crystal & symmetry & system & functional & remark & result & measured \\
\hline
Hf2VSnS8 & P2/m & sheet, 1 layer & vdW-DF-C09 & - & average DOS within approximately ±0.2 eV of the Fermi level 0.346 states/eV per atom; degree of spin polarisation around EF 98.16 %; maximum spin magnetic moment on a single atom 1.087 Bohr magnetons & - \\
triclinic Ca₂AlGeAs & P1̄, triclinic & As-site Si, 1/6 substitution & r2SCAN & - & a-axis length 4.246 Å; lattice constant b 6.634 Å; unit-cell parameter c 8.780 Å; mean dopant–nearest-neighbour distance 2.474 Å; per-atom volume change ΔV/V0 0.390 % & - \\
monoclinic In₂SnGeTe₄ & P2/m, monoclinic & Ge-site Si, 1/4 substitution & PBEsol & - & average DOS within approximately ±0.4 eV of the Fermi level 0.416 states/eV per atom & - \\
orthorhombic Ca₂Pd₃ & Cmce, orthorhombic & (1 1 0)-oriented surface, thickness t = 4.7 Å & r²SCAN+rVV10 & - & average DOS within approximately ±0.2 eV of the Fermi level 0.268 states/eV per atom & - \\
Y3C & R-3m & - & r²SCAN+SOC & - & average DOS within approximately ±0.2 eV of the Fermi level 1.099 states/eV per atom; Fermi velocity averaged over the Fermi surface 1.782 10⁵ m/s & - \\
rhombohedral RbYTl₂Cl₆ & R3, rhombohedral & neutral Cu interstitial, 30-site supercell, all Δμ = 0 relative to the elemental phases & PBEsol & - & E_form 2.7 eV & - \\
tetragonal Rh₂CoAl₄ & P4/mmm, tetragonal & neutral Co antisite on the Rh site (site 2 of 2), supercell of 28 atoms & HSE12 & - & average DOS within approximately ±0.4 eV of the Fermi level 0.262 states/eV per atom & - \\
TiCu4 & I4/m & (100) surface, 8.7 Å film & HSE06 & - & computed Eg 0.0 eV & - \\
rhombohedral BaMgPdZn & R3m, rhombohedral & neutral Mg antisite on the Pd site, supercell of 32 atoms & r2SCAN & - & average outward breathing displacement of the defect's nearest neighbours 0.047 Å; maximum change in position of a host atom 0.139 Å & - \\
tetragonal Mg₃AuZn₂ & P4/mmm, tetragonal & - & LDA (VWN) & - & average DOS within approximately ±0.2 eV of the Fermi level 0.297 states/eV per atom & - \\
cubic TiV₄W & F4̄3m, cubic & W-site Cr, 1/4 substitution & LAK & - & average DOS within approximately ±0.4 eV of the Fermi level 1.474 states/eV per atom & - \\
monoclinic In₄Ga₄Se₇Te & Pm, monoclinic & - & r²SCAN+rVV10 & doubtful: it includes the strain energy of another functional's geometry & E_f -0.6 eV atom⁻¹ & - \\
tetragonal Y₅RuAg₄ & P4/mmm, tetragonal & - & r2SCAN & - & average DOS within approximately ±0.2 eV of the Fermi level 0.602 states/eV per atom & - \\
monoclinic Pt₃Sn₄ & C2/m, monoclinic & (0 0 1)-oriented surface, thickness t = 10.8 Å & optB88-vdW & doubtful: it includes the strain energy of another functional's geometry & surface energy per unit area 0.8 J m⁻² & - \\
PbSnS2 & P-1 & Sb substituting for Sn, 1 in 8 & AM05 & doubtful: the cells may differ in a second way, such as a distortion that only some of them made, so their differences needn't come from the stated change & computed largest eigenvalue gap in the neighborhood of the Fermi level 0.226 eV & undoped PbSnS2 (Pnma): optical gap 1.05 eV \\
HP-Bi2O3 & P31c & - & r2SCAN & - & a-axis length 7.803 Å; unit-cell parameter c 6.085 Å & - \\
tetragonal BaCrS₂ & P4/nmm, tetragonal & - & r²SCAN+rVV10 & - & net spin moment 1.0 μB/atom & - \\
trigonal GaAl₂N₂P & P3m1, trigonal & (112̄0)-oriented surface, thickness t = 5.0 Å & r2SCAN & - & ⟨dNN⟩ 1.928 Å; film thickness (nucleus to nucleus) 4.397 Å; shortest interatomic distance d_min 1.808 Å & - \\
monoclinic PtV₂Te₆ & C2/m, monoclinic & - & HSE06+D3(BJ) & doubtful: it includes the strain energy of another functional's geometry & E_f -0.5 eV atom⁻¹ & - \\
LiH2N & - & neutral H vacancy in a sheet, 48-atom cell, from the pure elements & HSE06 & doubtful: it includes the strain energy of another functional's geometry & E_form 2.4 eV & - \\
Fe2TlSnO6 & R3 & Mn substituting for Fe (site 2 of 2), 1 in 8 & PBEsol & doubtful & substitution energy -0.8 eV & - \\
orthorhombic Co₃Pt₃Ni₂ & Immm, orthorhombic & (1 0 0)-oriented surface, thickness t = 5.4 Å & r2SCAN & - & surface energy per unit area 2.3 J m⁻² & - \\
monoclinic BiAs₃S₆ & P2₁/m, monoclinic & S-site Sb (site 1 of 6), 1/24 substitution & HSE06+D3(BJ) & doubtful: it includes the strain energy of another functional's geometry & substitution energy 1.1 eV & - \\
triclinic Ac₂MnO₂Se₂ & P1̄, triclinic & neutral O vacancy defect, supercell of 28 atoms & TASK & - & total spin moment ms of the cell 0.000 Bohr magnetons; maximum spin magnetic moment on a single atom 4.609 Bohr magnetons & - \\